Task: estimate the DFT (LDA) result for InGaP2 [P3m1, #156] (P3m1 chemical order, 12% hetero-pairs).
Answer: energy relative to the P3m1 order with 25% unlike pairs -0.054 meV/atom

Task: estimate the PET-MAD-S 1.6 (machine-learned potential) result for InScN2 [P3m1, #156] (P3m1 chemical order, 50% hetero-pairs).
Answer: energy relative to the P3m1 order with 25% unlike pairs 8.049 meV/atom

Task: estimate the SCAN result for InGaN2 [P3m1, #156] (P3m1 chemical order, 12% hetero-pairs) (remark: doubtful: it includes the strain energy of another functional's geometry).
Answer: energy relative to the P3m1 order with 25% unlike pairs -0.093 meV/atom

Q: What does SevenNet-l3i5 (machine-learned potential) give for TiSiC2 [P3m1, #156] (P3m1 chemical order, 38% hetero-pairs)?
A: The energy relative to the P3m1 order with 25% unlike pairs is 24.50 meV/atom.

Q: What does PET-MAD-S 1.6 (machine-learned potential) give for Cd2SSe [P3m1, #156] (P3m1 chemical order, 38% hetero-pairs)?
A: The energy relative to the P3m1 order with 25% unlike pairs is 0.170 meV/atom.

Q: What does MACE-MPA-0+D3(BJ) (machine-learned potential) give for In4Te2SeS [P3m1] (P3m1 order with 0% unlike pairs)?
A: The energy relative to the P3m1 order with 25% unlike pairs is 2.996 meV/atom.

Task: estimate the DFT-r2SCAN result for GaAlN2 [P3m1, #156] (P3m1 chemical order, 12% hetero-pairs) (remark: doubtful: it includes the strain energy of another functional's geometry).
Answer: energy relative to the P3m1 order with 25% unlike pairs -0.075 meV/atom

Task: estimate the DFT-r2SCAN result for In2PSb [P3m1, #156] (P3m1 chemical order, 38% hetero-pairs).
Answer: energy relative to the P3m1 order with 25% unlike pairs 1.334 meV/atom

Task: estimate the DFT (LDA) result for CdZnS2 [P3m1] (P3m1 order with 50% unlike pairs).
Answer: energy relative to the P3m1 order with 25% unlike pairs 0.640 meV/atom

Task: estimate the DFT-PBE result for HgZnSe2 [P3m1, #156] (P3m1 chemical order, 38% hetero-pairs).
Answer: energy relative to the P3m1 order with 25% unlike pairs -0.765 meV/atom

Task: estimate the MACE-MPA-0 (machine-learned potential) result for HfSiC2 [P63mc] (P3m1 order with 50% unlike pairs).
Answer: energy relative to the P3m1 order with 25% unlike pairs 137.7 meV/atom

Task: estimate the DFT-PBEsol result for MgZnO2 [P3m1, #156] (P3m1 chemical order, 12% hetero-pairs).
Answer: energy relative to the P3m1 order with 25% unlike pairs 1.460 meV/atom

Q: What does PBEsol+D3(BJ) give for Al4TeSeS2 [P3m1] (P3m1 order with 12% unlike pairs) (remark: doubtful: it includes the strain energy of another functional's geometry)?
A: The energy relative to the P3m1 order with 25% unlike pairs is -0.231 meV/atom.